Computed values

With r2SCAN on HSE06 geometries, we obtain for a pair made of a monovacancy and a Li interstitial defect (V_Si–Li_i) in c-Si (charge +1, spin 1, about Cs symmetry, nucleus: Si with 4 Si at 2.36 to 2.37 Å, 3.68 Å from the atom with the most spin, mean of 2 alike) an atomic spin population (Voronoi partitioning) of 0.036 electrons.

With r2SCAN on HSE06 geometries, we obtain for N on C's site next to a vacancy of Si in 4H-SiC in P63mc (4H polytype, charge 0, spin 3/2, on the hexagonal site of C and the quasi-cubic site of Si, about Cs symmetry, nucleus: Si with 4 C at 1.84 to 1.89 Å, 1.84 Å from the atom with the most spin, mean of 2 alike) (remark: a state with opposed spins is lower; not HSE06's ground state) an atomic spin population (Voronoi partitioning) of 0.005 electrons.

Calculations on a Cr-for-Hf substitution (Cr_Hf) in m-HfO2 (charge +2, spin 1, about C1 symmetry, nucleus: Hf with 7 O at 2.01 to 2.29 Å, 3.93 Å from the atom with the most spin) with r2SCAN on HSE06 geometries (remark: a lower, rearranged state exists) yield an atomic spin population (Voronoi partitioning) of -0.011 electrons.